Calculations on the (110) surface of LiZn2InSe4 (I-42m) with r2SCAN+rVV10 yield a surface energy of 0.55 J/m2.

Calculations on a (010) slab of Sr3MgO4 (Amm2) with r²SCAN yield a surface energy of 0.80 J/m2.

Calculations on the (110) surface of Ba4Ta4O11 (P4/mmm) with r²SCAN yield a surface energy of 1.20 J/m2.

Calculations on the (201) surface of YSb3Se6 (P21/m) with r2SCAN+rVV10 (remark: perhaps lowered by a distortion) yield a surface energy of 0.36 J/m2.

Calculations on the (10-13) surface of Y2Co7B3 (P6/mmm) with r²SCAN yield a surface energy of 2.30 J/m2.

Calculations on the (100) surface of SrCa3Hf4O12 (Pm) with r²SCAN yield a surface energy of 1.42 J/m2.

With r2SCAN+rVV10, we obtain for a (110) slab of AgPS3 (C2/m) a surface energy of 0.20 J/m2.

Calculations on a (011) slab of Sc4ZnS2 (Cmcm) with r²SCAN yield a surface energy of 1.22 J/m2.

With r²SCAN, we obtain for the (100) surface of Cs2Ba2O3 (P21/c) a surface energy of 0.35 J/m2.

With r2SCAN+rVV10, we obtain for a (31-2) slab of tetrafluoromethane (CF4) (C2/c) a surface energy of 0.10 J/m2.

Calculations on a (110) slab of Heusler-type trimanganese silicide with r²SCAN yield a surface energy of 1.78 J/m2.

With r²SCAN, we obtain for the (021) surface of AgTe5 (Cmcm) a surface energy of 0.21 J/m2.